Simulation summary

- CaS (100) (Fm-3m) on top of La2O2Te (102) (I4/mmm): r2SCAN+rVV10 work of separation 0.809 J/m², shortest distance across 2.32 Å, interface dipole 0.344 eV
- Rb2CaH4 (001) (I4/mmm) on top of Si (100) (Fd-3m): r2SCAN+rVV10 work of separation 0.681 J/m², shortest distance across 1.54 Å, interface dipole -2.48 eV
- TaAs2 (20-1) (C2/m) on top of CaMg2Bi2 (10-11) (P-3m1): r2SCAN+rVV10 (remark: this method failed a lab check: work of separation) work of separation 0.794 J/m²
- I4/mcm Ta2Ni(110) on R-3 ZnSnF6(01-12): r2SCAN+rVV10 (remark: this method failed a lab check: work of separation) work of separation 2.84 J/m²
- V6C5 (0001) (P3112) on top of Ti (0001) (P63/mmc): r2SCAN+rVV10 work of separation 6.40 J/m², shortest distance across 2.08 Å, contact potential 0.802 eV
- NiSi2 (111) (Fm-3m) on top of Ag2ZnSiS4 (010) (Pc): r2SCAN+rVV10 (remark: this method failed a lab check: work of separation) work of separation 0.993 J/m²
- IrO2 (100) (P42/mnm) on top of BaS3 (100) (P-421m), lattice match 3: r2SCAN+rVV10 (remark: this method failed a lab check: work of separation) work of separation 1.64 J/m²
- Cd (0001) bonded to quartz-type GeO2 (0001): r2SCAN+rVV10 (remark: this method failed a lab check: a work of adhesion's change between two substrates) work of separation 0.360 J/m², work of adhesion (at most twice the metal's surface energy) 0.359 J/m², contact angle 103 degrees
- I4/mmm Pt2Si(100) on P-3m1 BaMg2P2(0001): r2SCAN+rVV10 (remark: this method failed a lab check: work of separation) work of separation 1.63 J/m²
- NdSe2 (100) (P21/c) on top of SrTiO3 (100) (Pm-3m): r2SCAN+rVV10 work of separation 0.786 J/m², shortest distance across 2.25 Å, interface dipole 0.920 eV
- CuGaS2 (110) (I-42d) on top of CdS (110) (F-43m): r2SCAN+rVV10 work of separation 0.512 J/m², shortest distance across 2.37 Å, interface dipole 0.373 eV
- Sn (110) (I41/amd) on top of TiSi2 (010) (Fddd), lattice match 4: r2SCAN+rVV10 work of separation 1.74 J/m², shortest distance across 2.77 Å, contact potential 0.183 eV
- F-43m BAs(100) on Fm-3m MgO(100): r2SCAN+rVV10 work of separation 1.02 J/m², shortest distance across 1.55 Å, interface dipole 2.76 eV
- Ru (10-11) (P63/mmc) on top of TbHg (100) (Pm-3m), lattice match 2: r2SCAN+rVV10 work of separation 4.15 J/m², shortest distance across 2.61 Å, contact potential 1.63 eV
- BaTiO3 (11-20) (R3m) on top of BaZnO2 (01-12) (P3121): r2SCAN+rVV10 work of separation 2.10 J/m², shortest distance across 1.97 Å, interface dipole 0.466 eV
- MnPS3 (001) (C2/m) on top of Ba5Nb4O15 (0001) (P-3m1): r2SCAN+rVV10 work of separation 0.374 J/m², shortest distance across 3.49 Å, interface dipole 0.153 eV
- La2O3 (01-11) (P-3m1) on top of MgTe (10-10) (P63mc): r2SCAN+rVV10 work of separation 0.768 J/m², shortest distance across 1.93 Å, interface dipole -1.72 eV
- Li (100) (Im-3m) on top of Sr3SnO (100) (Pm-3m), lattice match 3: r2SCAN+rVV10 work of separation 1.11 J/m², shortest distance across 2.77 Å, contact potential -0.225 eV
- CdP2 (100) (Pna21) on top of GaAs (110) (F-43m): r2SCAN+rVV10 work of separation 0.904 J/m², shortest distance across 2.43 Å, interface dipole -0.609 eV
- NbRu (110) (P4/mmm) on top of TiSi2 (010) (Cmcm): r2SCAN+rVV10 work of separation 4.92 J/m², shortest distance across 2.38 Å, contact potential -0.779 eV
- Fm-3m PbSe(110) on P42/mnm TiO2(110), fit 2: r2SCAN+rVV10 work of separation 0.404 J/m², shortest distance across 2.50 Å, interface dipole -0.640 eV
- AgInO2 (01-12) (R-3m) on top of TiO2 (100) (P42/mnm): r2SCAN+rVV10 work of separation 0.893 J/m², shortest distance across 1.85 Å, interface dipole -1.19 eV
- Ag2F (10-10) (P-3m1) on top of MgMoN2 (10-12) (P63/mmc): r2SCAN+rVV10 (remark: this method failed a lab check: work of separation) work of separation 1.83 J/m²
- NdSe (100) (Fm-3m) on top of BaZrO3 (100) (Pm-3m): r2SCAN+rVV10 (remark: this method failed a lab check: work of separation) work of separation 1.37 J/m²
- RuAl (110) (Pm-3m) on top of VFeSb (110) (F-43m), lattice match 2: r2SCAN+rVV10 (remark: this method failed a lab check: work of separation) work of separation 3.98 J/m²
- R-3m PdCoO2(0001) on P42/mnm SnO2(101): r2SCAN+rVV10 (remark: this method failed a lab check: work of separation) work of separation 3.23 J/m²
- ZnSnP2 (110) (I-42d) on top of RbCaF3 (110) (Pm-3m): r2SCAN+rVV10 work of separation 0.795 J/m², shortest distance across 2.04 Å, interface dipole 1.22 eV
- PdCoO2 (0001) (R-3m) on top of TiSi (110) (Pnma), lattice match 3: r2SCAN+rVV10 work of separation 4.80 J/m², shortest distance across 2.25 Å, contact potential 0.447 eV
- Al (110) (Fm-3m) on top of OsAs2 (010) (Pnnm), lattice match 3: r2SCAN+rVV10 (remark: this method failed a lab check: work of separation) work of separation 1.64 J/m²
- Mo (100) (Im-3m) on top of NdS (100) (Fm-3m): r2SCAN+rVV10 work of separation 2.17 J/m², shortest distance across 2.47 Å, contact potential 1.60 eV
- Pm-3m NbRh3(110) on Ia-3 Y2O3(110): r2SCAN+rVV10 (remark: this method failed a lab check: work of separation) work of separation 2.50 J/m²
- P63/mmc Ti2AlC(0001) on Cc Cu2GeSe3(010): r2SCAN+rVV10 (remark: this method failed a lab check: work of separation) work of separation 3.45 J/m²